| Crystal | System | Functional | Remark | log10[R(H/SiGe)/R(SiO2)] at T = 150 °C | log10[R(H/SiGe)/R(SiO2)] at T = 250 °C | log10[R(H/SiGe)/R(SiO2)] at T = 350 °C |
|---|---|---|---|---|---|---|
| H-passivated Si0.5Ge0.5(100)-(2×1) surface, one H on each dimer atom, against amorphous SiO2 with an OH density of 4.1 per nm² | initial uptake of (cyclopentadienyl)tris(dimethylamido)hafnium with no inhibitor, precursor partial pressure 10 Pa | transition-state theory on r²SCAN+rVV10 (no better than guessing on published processes) | this method missed its lab check on sticking probabilities; first steps on ideal surfaces, not a film's selectivity; one patch of a glass that a learned potential made; the slab has a lower form; this approach missed its lab check on selectivity | -2.7 | -3.5 | -3.9 |